DFT results

Compound	Symmetry	Case	Theory	Lattice constant a [Å]	Lattice constant b [Å]	Lattice constant c [Å]	Mean distance from the doped site to its 4 nearest neighbours [Å]	Change in volume per atom [%]
AgAlSnSe₄	Imma	substitutional Sb on the Se site (SbSe) (next to 1 Ag, 2 Al and 1 Sn), 1 out of 16	DFT-r2SCAN	7.733	8.004	11.10	2.787	1.722